At the r2SCAN+rVV10 level, triclinic UO2(ClO4)2 in No. 2 shows a magnetic moment of 0.0 μ_B/atom. According to r2SCAN+rVV10, InSbS4 in P2/m has a magnetic moment of 0.0 μ_B/atom. According to DFT-r2SCAN, orthorhombic AgTa3Se6 in No. 36 has a magnetic moment of 0.0 μ_B/atom. According to DFT-r2SCAN, cubic Cs6CaGe8 in No. 205 has a magnetic moment of 0.0 μ_B/atom.